DFT results

rev-vdW-DF2//r2SCAN+rVV10 predicts that Si(100)-(2×1) with one Cl on each dimer atom and adsorbed NO (non-dissociative adsorption, θ = 0.85 nm⁻²) (remark: not checked against measurements; the gap nearly closes, so it's sensitive to the cell and method; at best metastable, as a reacted form is lower in r2SCAN+rVV10) has an adsorbate binding energy E_b (more negative = stronger binding) of -0.11 eV. rev-vdW-DF2 predicts that Si2Cl6 on Si-terminated HfSi(210) (b < c < a setting) (remark: this method missed its lab check; a pose with a barely broken bond is lower; some starts fell apart, so it may be short-lived) has an adsorption energy ΔE_ads (exothermic negative) of -1.58 eV and a ΔE_f (vs. HCl(g), SiH4(g), H2(g)) of -6.32 eV. r2SCAN+rVV10 gives HF adsorbed on the clean Al(111) surface (non-dissociative adsorption, θ = 0.91 nm⁻²) (remark: this method missed its lab check) an adsorbate binding energy E_b (more negative = stronger binding) of -0.17 eV. rev-vdW-DF2//r2SCAN+rVV10 gives AlMe2Cl adsorbed on a free sheet of graphene (non-dissociative adsorption, θ = 0.77 nm⁻²) (remark: not checked against measurements; counts from the monomer, though the vapour can be largely dimers) an adsorbate binding energy E_b (more negative = stronger binding) of -0.48 eV. RPBE//rev-vdW-DF2 predicts that an Al(C2H5)3 adsorbate on Al-terminated RuAl(100) bearing 15.8 O atoms nm⁻² (simulation cell of 1.07 nm² in the surface plane) (remark: the same calculation in rev-vdW-DF2 missed its lab check on clean surfaces; the surface itself rearranges; an adsorbed state may be short-lived; it may split as it lands; may include a further rebuilding of the surface) has an adsorption energy ΔE_ads (exothermic negative) of -0.72 eV and a ΔΔE_ads vs. clean surface (positive = weaker binding) of -0.42 eV. r2SCAN+rVV10 predicts that HCOOH on a free-standing MoS2 monolayer (non-dissociative adsorption, θ = 0.72 nm⁻²) (remark: not checked against measurements) has an adsorbate binding energy E_b (more negative = stronger binding) of -0.24 eV. r2SCAN+rVV10 gives HfCl4 on the clean bixbyite Y2O3(111) surface (non-dissociative adsorption, θ = 0.52 nm⁻²) (remark: not checked against measurements; at best metastable, as a reacted form is lower in r2SCAN+rVV10) an adsorbate binding energy E_b (more negative = stronger binding) of -3.87 eV. optB88-vdW//rev-vdW-DF2 predicts that SiH2Cl2 adsorbed on the Si-terminated (111) face of C54-type TiSi2 after preadsorption of 8.8 Br atoms per nm² (simulation cell of 1.36 nm² in the surface plane) (remark: the same calculation in rev-vdW-DF2 missed its lab check on clean surfaces; the surface itself rearranges; the layer rearranges into a lower form than its reference; the search may have missed a lower arrangement of the layer; may include a further rebuilding of the surface; the layer is metastable) has an adsorption energy ΔE_ads (exothermic negative) of -0.41 eV.